HSE06 on r²SCAN geometries gives a Zn atom (bonded to 4 O; to 5 O without the defect; 2.23 Å from the defect) at an O vacancy holding one H (charge +1; as H on metal; the missing O was bonded to 2 In, 1 Ga and 1 Zn; nearest metals Ga at 1.8 Å, Zn at 2.2 Å, In at 2.6 Å, In at 2.8 Å and Ga at 3.3 Å) in amorphous InGaZnO4 (cooled at 270 K/ps) (remark: such values missed their lab check; a learned potential made the glass) a C_Q (e²qQ/h) of ⁶⁷Zn of 25.3 MHz.